When an O vacancy with added F near the interface of SiO2 on Si(001) (model 3) (0.4 Å into the amorphous SiO2 from interface 1) is calculated with TASK (remark: one site in one model; the passivant doesn't stay bonded at the defect; its rebonding leaves an atom further out short of a bond; its depth differs with its charge; the same calculation in HSE06 missed its lab check), the (0/-1) charge transition level above the Si VBM is 0.90 eV.